Calculations on the band of the symmetric Mo-C stretch of C bonded to three Mo, O and W (mixed with the symmetric Mo-O stretch of O bonded to C and three Mo; the lower in wavenumber of 2 such; one mode per cell) at the reacting site after the step W(CO)6 → W(CO)5* + CO* on bare Mo(110) (1.1 nm² cell) with PBEsol (remark: such values missed their lab check in r2SCAN+rVV10; the product may have lower forms) yield a harmonic vibrational wavenumber ν̃ of 304 cm^-1.

Calculations on a C atom (in C13H17HfO; bonded to 3 H and C; 1.7 Å above the adsorbate-free surface's top heavy atom) of reacted Hf(MeCp)2Me(OMe) (split into C13H17HfO (on O) and CH3 (on Ru)) on Ru(0001), with a quarter layer of O in hcp hollows (2×2) (coverage 0.57 per nm²) with r2SCAN+rVV10 (remark: other products may be lower) yield a shortest C–H bond of 1.09 Å, a longest C–H bond length of 1.12 Å and a carbon–carbon bond length of 1.49 Å.